First-principles data

According to r²SCAN+U+rVV10, MnLiKBr6 (#149) has an electron effective mass m* of 5.60 m0.
At the r²SCAN+rVV10 level, PaSr3Na2S6 (#12) shows an electron effective mass along b of 0.64 m0, a conduction-band effective mass 3° off the bc-plane normal of 1.2 m0 and an electron effective mass along a direction 3° from [001] of 1.6 m0.